First-principles data

- CdZnSSe [P3m1], -3.6% axial strain in the [0001] direction: PET-MAD-S 1.6 (machine-learned potential) V/N 24 Å3/atom
- AlGaO₃ [R3c], +3.6% biaxial strain parallel to (0001): DFT-LDA frequency of the lowest Γ-point optical mode (negative values denote imaginary frequencies) 185.3 cm-1, average electronic part of the relative permittivity 3.890, long-wavelength refractive index n∞ averaged over polarisation directions 1.972, signed birefringence (nε − nω) -0.065
- B2 CoAl [Pm-3m]: EAM (force field) V/N 11 Å3/atom
- TaNbAsP [Imm2], +3% biaxial strain in the (010) plane, other dimensions held: GGA-PBEsol (remark: doubtful) DOS near EF (about ±0.2 eV) 0.173 states/eV per atom
- ZrHfO₄ [P-4m2], -1% biaxial strain parallel to (001): GGA-PBE out-of-plane strain ε⊥ for the (001) orientation 0.449 %
- GeSi₃O₈ [C2], +0.8% axial strain in the [010] direction: GGA-PBEsol directionally averaged hole effective mass (harmonic mean) 2.419 m₀, total energy per atom referenced to zero strain 0.191 meV/atom, uniaxial stress σ (positive in tension) 0.365 GPa
- Hg2P3Cl [C2/c]: GGA-PBEsol shortest Hg–X distance (X in the first shell) 2.456 Å, maximum first-shell Hg–neighbour separation r_max 2.466 Å
- GaBP2 [P3m1], -0.8% biaxial strain in the (0001) plane: PBE+D3(BJ) total energy per atom referenced to zero strain 1.743 meV/atom, mean in-plane stress (negative in compression) -2.031 GPa, directionally averaged hole effective mass (harmonic mean) 0.325 m₀